titanium platinum nickel silicide Ti4PtNi3Si4 (space group Pm), (001) in-plane biaxial strain of +2.4%; PBEsol; E(ε) − E(0) 15.80 meV/atom; avg. in-plane stress (+ = tension) 7.655 GPa
Sn2GeSiO8 (space group C2), -1.5% [100] uniaxial strain; RPBE; E(ε) − E(0) 0.213 meV/atom; applied uniaxial stress (σ > 0 for tension) -0.249 GPa
intermetallic Ni2CuSn (space group Ama2), +1% biaxial strain parallel to (001), zero out-of-plane strain; MACE-MPA-0 (machine-learned potential); E(ε) − E(0) 2.609 meV/atom; avg. in-plane stress (+ = tension) 3.043 GPa
WTa2CN2 (space group Amm2), -1.5% [010] uniaxial strain; PET-OMAD-S (machine-learned potential); E(ε) − E(0) 3.209 meV/atom; applied uniaxial stress (σ > 0 for tension) -6.148 GPa